Calculated properties

Calculations on C5H3I2N (Fmm2) with HSE06+D3 yield a longest C bond length in the first coordination shell of 1.386 angstrom.
With HSE06+D3, we obtain for C6H12 (P2_1/c, monoclinic) (at p = 2 GPa) a longest C bond length in the first coordination shell of 1.095 angstrom and a volume strain ε_V of -12.74 %.
Calculations on CN2OSe2 (P2_12_12_1, orthorhombic) (at p = 4 GPa) with r2SCAN+D3(BJ) yield a longest C bond length in the first coordination shell of 1.165 angstrom and a volume strain ε_V of -16.52 %.
Calculations on orthorhombic AgCNS with r2SCAN yield a longest C bond length in the first coordination shell of 1.172 angstrom.
With r2SCAN+D3(BJ), we obtain for α-tetrathiafulvalene (C6H4S4) (P21/c) (at 1 GPa) a longest C bond length in the first coordination shell of 1.350 angstrom and a volume strain ε_V of -6.234 %.
Calculations on C8H6O4 (P-1, triclinic) (at p = 4 GPa) with r2SCAN+D3(BJ) yield a longest C bond length in the first coordination shell of 1.448 angstrom and a volume strain ε_V of -14.73 %.
Calculations on Pb4Ge7C5 (Pm) (at 10 GPa) with r2SCAN yield a longest C bond length in the first coordination shell of 1.995 angstrom and a volume strain ε_V of -13.47 %.
Calculations on C4H10N2O4 (P212121) (at 4 GPa) with r2SCAN+D3(BJ) yield a longest C bond length in the first coordination shell of 1.319 angstrom and a volume strain ε_V of -10.29 %.
Calculations on C2H9N11O8 (C2/c) with r2SCAN+D3(BJ) yield a longest C bond length in the first coordination shell of 1.370 angstrom.
With r2SCAN, we obtain for Ge4Si5C3 (Pm, monoclinic) (at p = 12 GPa) a longest C bond length in the first coordination shell of 2.038 angstrom and a volume strain ε_V of -9.205 %.
Calculations on CS2 (carbon disulphide) (Cmce, orthorhombic) (at p = 2 GPa) with HSE06+D3 yield a longest C bond length in the first coordination shell of 1.540 angstrom and a volume strain ε_V of -22.38 %.
Calculations on C6FI2N3O6 (C2, monoclinic) with HSE06+D3 yield a longest C bond length in the first coordination shell of 1.476 angstrom.
Calculations on C5H5NTe3 (P-1, triclinic) with r2SCAN+D3(BJ) yield a longest C bond length in the first coordination shell of 1.486 angstrom.